Li4Ca2MgSi2N6 (C2/m) | HSE | calculated band-gap energy 4.59 eV
PF3 (P63) | HSE | calculated band-gap energy 6.87 eV
TaRhCu (I4mm), (001) surface | r²SCAN | specific surface energy 2.34 J/m²
Mn3Al10 (P63/mmc) | r²SCAN | incompressibility 103 GPa
NiCu6Sn (Pmmn) | r²SCAN | net spin moment 0.00 μ_B/atom
AgMnSbO4F2 (P21/c) | r2SCAN+U+rVV10 | maximum local magnetic moment 2.55 μ_B | net magnetization 0.00 T | energetic preference for ferromagnetism over the lowest-lying alternative ordering -4 meV per magnetic atom
Mn4Ni7Zn (P4mm) | r²SCAN | incompressibility 167 GPa
KCuNiF6 (F-43m) | r2SCAN+U | ρ 3.93 g/cm³ | energy relative to competing phases 7 meV per atom
CoMn2S3 (Cmc21) | r2SCAN+rVV10 | formation energy from the elements -0.88 eV/atom
RbKBa5MgFe4W2O19 (P63mc) | HSE | calculated minimum direct band gap 3.86 eV
KTiS2 (R-3m) | HSE | calculated minimum direct band gap 2.10 eV | ρ 2.90 g/cm³ | energy relative to competing phases -7 meV per atom
dhcp iron monohydride (20-21) surface | r²SCAN | specific surface energy 1.48 J/m²
Tl2NiF6 (P42/mmc) | HSE | calculated minimum direct band gap 3.42 eV | ρ 6.51 g/cm³ | energy relative to competing phases 59 meV per atom
Co2Al2Si (Pbcn), nonmagnetic calculation | r²SCAN | calculated band-gap energy 0.00 eV
CoFe2ScIn2AlO10 (R3m) | r2SCAN+U | elastic shear modulus 72 GPa | Young's modulus of elasticity 192 GPa
Zr3O (061) surface (Cmc21) | GGA-PBEsol | specific surface energy 1.82 J/m²
Y3S5 (P2) | r2SCAN+rVV10 | ρ 4.12 g/cm³ | energy relative to competing phases 77 meV per atom | crystal binding energy relative to isolated atoms 5.76 eV/atom | DOS(EF) 0.04 per eV per atom
TiCrMnC (111) surface (P4/nmm) | GGA-PBEsol | specific surface energy 2.66 J/m²
BaPrZnSbO6 (R3) | r²SCAN | average volume per atom 13.2 Å³ per atom
Cr6GaGe (Pm-3) | r²SCAN | formation energy from the elements 0.03 eV/atom
YFeO3 (R3m) | r²SCAN | ρ 5.09 g/cm³ | energy relative to competing phases 72 meV per atom | crystal binding energy relative to isolated atoms 6.20 eV/atom [measured: YFeO3 (perovskite, Pnma): density 5.667 g/cm³ (from unit-cell volume)]
Fe3SnO5F3 (Pm) | r2SCAN+U | energy lowering from the most stable collinear to a spiral spin structure 7.6 meV per magnetic atom | twist rate of the spin spiral 305 ° per nm | modulation period of the spiral spin structure 12 Å | deviation from collinearity of the nearest mutually rotated spins in the spin spiral 86 degrees
FeGa2Al (P21/c) | r²SCAN | formation energy from the elements -0.15 eV/atom
Ba3V4Ag3 (Pmma) | r²SCAN | net spin moment 0.00 μ_B/atom